{"compound": "ZnO (P63mc) at a doping level of 1.2×10²¹ cm⁻³ (2.78% substitution of Zn by Re)", "system": "q = 0 dopants in a periodic supercell, undoped-host r2SCAN lattice parameters, 1 site symmetry, scalar-relativistic", "method": "HSE06 on r²SCAN geometries", "remark": "not checked against measurements; another form is close in energy, and other methods may prefer it", "mean energy of the majority-spin Re d level in the conduction band (above the valence band edge) [eV]": 4.57, "bottom of the majority-spin Re d level in the conduction band (above the valence band edge) [eV]": 4.48, "top of the majority-spin Re d level in the conduction band (above the valence band edge) [eV]": 4.71, "filling of the majority-spin Re d level in the conduction band [%]": 0.0, "share on Re of the majority-spin Re d level in the conduction band [%]": 51}